Computed values

clean monoclinic HfO2(-111) surface, surface Hf atom (bonded to 6 O, and to I of the adsorbate; 1.4 Å below the adsorbate-free surface's top heavy atom; one of 4 alike) beside intact adsorbed HfI4, coverage 0.76 per nm² / HSE06 ΔSCF on r2SCAN+rVV10 geometries (remark: its lab check passed, but had no case like this; less sure for a transition metal in a compound) / Hf 4f7/2 core-level shift with respect to the substrate line -0.14 eV